{"formula": "Ti3Zr5Ni8", "sg": "I4/mmm, no. 139", "xc": "PBEsol+DMFT", "largest long-lived d-shell local moment in the paramagnetic state [μ_B]": 0.911, "largest instantaneous d-electron local moment [μ_B]": 1.818, "quasiparticle mass enhancement": 1.395}
{"formula": "AgIBr2", "sg": "C2/m, no. 12", "case": "(100) surface plane, film 11.0 angstroms in thickness", "xc": "SevenNet-0+D3(BJ) (machine-learned potential)", "E_surf [J/m²]": 0.2}
{"formula": "IrRuCaSi2", "sg": "I-4m2, no. 119", "xc": "hybrid DFT (HSE06)", "N(E) within ~0.2 eV of E_F [states/eV per atom]": 0.375}
{"formula": "Cd6S5Te", "sg": "C2", "xc": "WC", "m_e* [m_0]": 0.10}
{"formula": "Cu3Au-type Ni3Pt", "case": "Ni-site Zr, site fraction 1/24", "xc": "PBEsol+DMFT", "largest long-lived d-shell local moment in the paramagnetic state [μ_B]": 0.415, "largest instantaneous d-electron local moment [μ_B]": 1.059}
{"formula": "Lu2Ge2O7", "sg": "C2/m, no. 12", "case": "neutral Lu-site vacancy, 33-atom cell, chemical potentials of the pure elements", "xc": "hybrid DFT (HSE06)", "remark": "doubtful: it includes the strain energy of another functional's geometry", "defect formation energy [eV]": 16.5}
{"formula": "AlGa2NiRu2Hf3", "sg": "Amm2, no. 38", "xc": "rSCAN", "N(E) within ~0.4 eV of E_F [states/eV per atom]": 0.526}
{"formula": "Co2Ti3Si3", "sg": "Cmcm, no. 63", "xc": "r²SCAN+rVV10", "remark": "doubtful: it includes the strain energy of another functional's geometry", "E_form [eV/atom]": -0.8}
{"formula": "KTlSe3", "sg": "Cmc21", "xc": "WC", "calculated band gap [eV]": 0.4}
{"formula": "Ba4MgZn3Ge4", "sg": "Imm2", "xc": "DFT (r2SCAN)", "volume per atom [Å³/atom]": 28}
{"formula": "ScVO4", "sg": "C2/c", "case": "Bi substituting for V, 1 in 4", "xc": "DFT (r2SCAN)", "remark": "doubtful: two programs disagree under PBEsol", "substitutional energy [eV]": 6.7}
{"formula": "Pt2Ir", "sg": "P-3m1, no. 164", "case": "(10-10) surface plane, film 7.2 angstroms in thickness", "xc": "hybrid DFT (HSE06)", "calculated band gap [eV]": 0.0}